Computed values

| compound | symmetry | system | functional | remark | surface energy γ [J m-2] |
|---|---|---|---|---|---|
| tetragonal LaNi2P2 (lanthanum nickel phosphide) | I4/mmm, no. 139 | (103) facet, spin-unpolarized | r2SCAN | - | 0.86 |
| tetragonal BLa32Te23 | I-4, no. 82 | (100) facet | r²SCAN+rVV10 | - | 0.91 |
| Cs2TiTeS2 | Cmcm | (112) surface | r2SCAN | - | 0.21 |
| rhombohedral Ca3TbAu2As4 (calcium terbium gold arsenide) | R-3m, no. 166 | (10-14) facet | r2SCAN | - | 0.80 |
| Cu3B2O6 | P-1 | (10-2) surface | r²SCAN+U+rVV10 | - | 0.36 |
| rhombohedral Ca2MgMoO6 (calcium magnesium molybdenum oxide) | R3, no. 146 | (11-20) facet | r2SCAN | - | 1.23 |
| trigonal IMgSbSr | P3m1, no. 156 | (0001) facet | r2SCAN | may be polar | 0.32 |
| tetragonal BaNd4Os5Si15 (barium neodymium osmium silicide) | I4, no. 79 | (211) facet | r2SCAN | - | 1.46 |
| tetragonal TlCu2Se2 (thallium copper selenide) | I4/mmm, no. 139 | (001) facet | r2SCAN | - | 0.21 |
| orthorhombic Y2Mn3Al9 intermetallic | Cmcm, no. 63 | (112) facet | r2SCAN | - | 1.57 |
| triclinic Al5FeHf2Ir3Os6Ta2Zr | P1, no. 1 | (100) facet, spin-unpolarized | r2SCAN | may be polar | 2.93 |
| Ca7PtTa16O48 | I4/mmm | (001) surface | r2SCAN | may be polar | 1.48 |
| cubic Mg2PtGa intermetallic | F-43m, no. 216 | (210) facet | r2SCAN | - | 0.80 |
| LiAgCdSiS4 | I-4 | (112) surface | r²SCAN+rVV10 | - | 0.67 |
| trigonal GdN72W3 | P3, no. 143 | (10-12) facet | r²SCAN+rVV10 | perhaps lowered by a distortion | 0.13 |
| tetragonal Fe3Co4Ge (iron cobalt germanide) | P4/mmm, no. 123 | (100) facet | r2SCAN | - | 2.33 |
| RhPdP | Pnma | (001) surface | r2SCAN | - | 1.47 |
| orthorhombic RbErZnSe3 (rubidium erbium zinc selenide) | Cmcm, no. 63 | (011) facet | r²SCAN+rVV10 | - | 0.53 |
| orthorhombic ordered Cd0.5Zn0.5O | Pmc21, no. 26 | (110) facet | r2SCAN | - | 0.92 |
| orthorhombic OSiYb3 | Pnma, no. 62 | (010) facet | r²SCAN+rVV10 | perhaps lowered by a distortion | 1.28 |
| monoclinic Mg8Zn3GaSe12 (magnesium zinc gallium selenide) | Cm, no. 8 | (30-1) facet | r2SCAN | - | 0.47 |
| W2Tc3 | P42/mnm | (111) surface | r2SCAN | - | 3.28 |
| monoclinic NpV2O6 (neptunium vanadium oxide) | C2/m, no. 12 | (20-1) facet | r2SCAN | - | 0.59 |
| cubic Ta3Co2OsN (tantalum cobalt osmium nitride) | Fd-3m, no. 227 | (110) facet | r2SCAN | - | 2.94 |
| Sc2GaSi2 | P4/mbm | (201) surface | r2SCAN | - | 1.16 |
| FeCu2Al7 | P4/mnc | (102) surface, no spin | r2SCAN | - | 1.56 |
| triclinic AsBrLa4Sc4Se10 | P1, no. 1 | (10-1) facet | r2SCAN | - | 0.57 |
| hexagonal NaY2S3 (sodium yttrium sulfide) | P63/mmc, no. 194 | (10-10) facet | r2SCAN | - | 0.71 |
| rhombohedral B2Ba2CaN4 | R-3m, no. 166 | (0001) facet | r²SCAN+rVV10 | may be polar | 1.21 |
| 2H-NaS2Ta | - | (0001) facet, another termination | r2SCAN | may be polar | 1.09 |
| orthorhombic ScAlTiO5 (scandium aluminum titanium oxide) | Pnma, no. 62 | (201) facet | r2SCAN | may be polar | 1.25 |
| orthorhombic Pt4Si (platinum silicide) | Cmmm, no. 65 | (110) facet | LDA | - | 2.03 |